First-principles data

BaIn$_4$Bi$_2$ [C2/m]
functional: PET-OMAD-S (machine-learned potential)
remark: doubtful: it relaxed to a cell whose proportions differ from the given one's by over 8%
shear modulus (Hill average): 14.09 GPa
Young's modulus (Hill average): 36.96 GPa
Poisson's ratio (Hill average): 0.312
longitudinal speed of sound in a polycrystal: 2.551 km/s
transverse speed of sound in a polycrystal: 1.334 km/s
elastic Debye temperature: 142.4 K

TiPtAu [P4/nmm]
functional: MACE-MPA-0 (machine-learned potential)
shear modulus (Hill average): 63.61 GPa
Young's modulus (Hill average): 170.5 GPa
elastic constant C11: 225.4 GPa
elastic constant C12: 181.9 GPa
elastic constant C13: 124.8 GPa
elastic constant C33: 284.0 GPa

Hf$_4$ZrN$_4$ [I4/m]
functional: SevenNet-l3i5 (machine-learned potential)
shear modulus (Hill average): 104.2 GPa
Young's modulus (Hill average): 267.2 GPa
elastic constant C11: 343.9 GPa
elastic constant C12: 139.9 GPa
elastic constant C13: 123.1 GPa
elastic constant C33: 380.1 GPa

In$_4$Ga$_2$AsP$_3$Sb$_2$ [P1]
functional: DFT-PBEsol
shear modulus (Hill average): 30.16 GPa
Young's modulus (Hill average): 77.22 GPa
highest zone-centre vibration of the computed cell: 342.0 cm⁻¹
energy of mixing from In2GaAs2Sb and In2GaP2Sb in the Cm structure: -1.493 meV/atom
Poisson's ratio (Hill average): 0.280
Vickers hardness (empirical estimate): 4.554 GPa

Ti$_5$MoN$_6$ [P$\bar{3}$m1]
functional: SevenNet-l3i5 (machine-learned potential)
shear modulus (Hill average): 95.18 GPa
Young's modulus (Hill average): 256.9 GPa
elastic constant C11: 419.9 GPa
elastic constant C12: 220.0 GPa
elastic constant C13: 226.6 GPa
elastic constant C33: 373.7 GPa

SrCoS2O8 [C2/m]
functional: DFT-PBEsol
shear modulus (Hill average): 25.75 GPa
Young's modulus (Hill average): 67.24 GPa
largest spin moment on one atom: 2.547 μB
Poisson's ratio (Hill average): 0.305
longitudinal speed of sound in a polycrystal: 5.032 km/s
transverse speed of sound in a polycrystal: 2.663 km/s

SrZnWO$_5$ [C2/c]
functional: PET-OMat-S (machine-learned potential)
shear modulus (Hill average): 35.41 GPa
Young's modulus (Hill average): 94.35 GPa
Poisson's ratio (Hill average): 0.332
longitudinal speed of sound in a polycrystal: 4.827 km/s
transverse speed of sound in a polycrystal: 2.420 km/s
elastic Debye temperature: 332.9 K

Cu$_2$CdZrS$_2$Se$_2$ [Fmm2]
functional: SevenNet-0 (machine-learned potential)
shear modulus (Hill average): 12.40 GPa
Young's modulus (Hill average): 34.61 GPa
Poisson's ratio (Hill average): 0.395
longitudinal speed of sound in a polycrystal: 3.826 km/s
transverse speed of sound in a polycrystal: 1.594 km/s
elastic Debye temperature: 187.4 K